{"compound": "rhombohedral Ga3In2P3As2", "space_group": "No. 160", "method": "PBEsol", "lowest q = 0 optical phonon frequency ν_opt (minus sign if imaginary) [cm⁻¹]": 37.16, "average κL at 300 K [W/(m K)]": 16.63, "κL perpendicular to c at 300 K [W/(m K)]": 19.42}
{"compound": "triclinic Au2BaSiTe3Se", "space_group": "No. 1", "system": "uniaxially strained by -1.6% along [100]", "method": "HSE06", "lowest q = 0 optical phonon frequency ν_opt (minus sign if imaginary) [cm⁻¹]": 23.38}